Calculated properties

With PBEsol, we obtain for HfMoN2 [P-6m2] an electronic DOS in a window of about ±0.2 eV centered on the Fermi energy of 0.443 states/eV per atom and an average v_F of 4.875 10⁵ m/s. With rSCAN, we obtain for rock-salt TaC [Fm-3m] an electronic DOS in a window of about ±0.2 eV centered on the Fermi energy of 0.302 states/eV per atom and an average v_F of 10.02 10⁵ m/s. With r²SCAN, we obtain for cubic Cu4 N4 Sn1 [P4̄3m] an electronic DOS in a window of about ±0.2 eV centered on the Fermi energy of 0.684 states/eV per atom. With PBEsol, we obtain for tetragonal C1 N3 Nb2 Ta2 [I4/mmm] an electronic DOS in a window of about ±0.2 eV centered on the Fermi energy of 0.447 states/eV per atom.